Calculated properties

1. amorphous HfO2 surface with an OH density of 6.7 nm⁻², 1-hexene adsorbed, 1.19 nm² of surface per supercell: r2SCAN+rVV10 (remark: one patch of a glass that a learned potential made) nearest-neighbour distance from the molecule's H to surface Hf 3.04 angstrom, net Bader charge on the adsorbed molecule 0.01 e
2. stack of HfO2 on GaN(0001), interface 2 of the stack, GaN (000-1) (nitrogen face) to HfO2: HSE06 (remark: one small model of the interface; this method missed its lab check) energy by which the VBM of amorphous HfO2 lies below the VBM of GaN 0.69 eV, E_CBM(a-HfO2) − E_CBM(GaN) 1.65 eV
3. gaseous GaCl(NMe2), name: chloro(dimethylamido)gallium: ωB97M-V//ωB97X-D3(BJ) (remark: not checked against measurements) vertical ionization energy 8.45 eV, ionization energy (adiabatic) 7.21 eV, vertical electron affinity EA_v 1.74 eV, EA_ad 2.41 eV, anion vertical detachment energy 2.96 eV
4. formation of CH3COOH and GeH(SiH3)2(OSiH3) from CH3C(O)OOH and GeH(SiH3)3 in aqueous solution, un-ionized molecules at 1 M in pure water, without explicit solvation: DLPNO-CCSD(T)/CBS//B3LYP-D4 plus ωB97M-V/SMD solvation (remark: checked against only a few measurements) G(products) − G(reactants) at 25 °C -416.3 kJ mol⁻¹
5. H-passivated Si(100)-2×1 with each dimer atom bonded to one H, reaction Si-H* + MoO2Br2 → Si-(MoO2Br2·H)*, surface cell area 1.18 nm², p = 10 Pa: transition-state theory on HSE06-D3(BJ)//r2SCAN+rVV10 (remark: r2SCAN+rVV10 missed its lab check on sticking probabilities; the product can fall back, so it assumes a further step that takes 1 s; with estimated vibrations) log10 of the net turnover frequency in s⁻¹ at 150 °C, neglecting competing reactions -3.8, log10 of the net turnover frequency in s⁻¹ at 250 °C, neglecting competing reactions -5.6, log10 of the net turnover frequency in s⁻¹ at 350 °C, neglecting competing reactions -6.9, log10 of the net turnover frequency in s⁻¹ at 450 °C, neglecting competing reactions -7.8
6. Rh2Si [Pnma, no. 62], (101) slab, outer planes as cut: Si/Rh/Rh/Si at depths of 0.0/0.4/1.2/1.5 Å, axes: 5.5 × 3.9 × 7.4 Å: rev-vdW-DF2 (remark: not checked against measurements) vacuum work function 4.81 eV
7. bare Al(111) following chlorine adsorption, 3.6 × 10¹⁴ cm⁻² Cl added, periodic surface cell, 0.83 nm² in area: r2SCAN+rVV10 (remark: a rebuilt layer, which a real surface needn't reach; from a provisional projection) average back-bond ICOHP to Al before surface modification (bonds that stay intact, surface Al that receives 1 added Cl) -1.94 eV, mean ICOHP of the intact Al–Al back bonds after modification, for surface Al bonded to 1 added Cl -1.90 eV
8. 4H-SiC [P63mc], interstitial Ni, 4H polytype, charge +2, spin 1, about C3v symmetry, nucleus: Ni with 6 C at 2.08 to 2.26 Å and 6 Si at 2.15 to 2.56 Å, part of the defect and with the most spin: r2SCAN on HSE06 geometries (remark: not checked against measurements) CQ(⁶¹Ni) 0.25 MHz
9. sapphire (Al2O3), C_Al-Vac_Al complex, charge -1, spin 1/2, about C1 symmetry, nucleus: Al with 6 O at 1.83 to 1.98 Å, 1.93 Å from the atom with the most spin: HSE06 (remark: the isotropic part lacks core polarization) isotropic ²⁷Al HFCC -17.5 MHz, ²⁷Al dipolar hyperfine coupling b (A∥ = a_iso + 2b) 1.40 MHz
10. gas-phase dissociation ZnMe(O2CH) → Zn(O2CH) + CH3: PBE0-D3(BJ)//ωB97X-D3(BJ) (remark: not checked against measurements) ΔE_diss(0 K) 3.03 eV
11. splitting of Ir(CH2CHCH2)3* into Ir(CH2CHCH2)2* + CH2CHCH2* on the mixed aluminum/iridium-terminated IrAl(110) surface: harmonic transition-state theory on r2SCAN+rVV10//rev-vdW-DF2 (remark: the same calculation in rev-vdW-DF2 missed its lab check on barriers; a bond is so stretched that an adsorbate may be little more than its pieces; only an estimate, as no saddle converged) log10 of the reverse rate coefficient in s⁻¹ per surface site at 300 °C, for unit coverages of the reacting species -19.6
12. clean Si0.5Ge0.5(100)-p(2×2) with buckled dimers, reaction Si2H6 → SiH2(SiH3)* + H*, 1.22 nm² of surface per supercell: HSE06-D3(BJ)//r2SCAN+rVV10 (remark: not checked against measurements; one random arrangement of the alloy) energy of the adsorbed products relative to the separated reactants -2.01 eV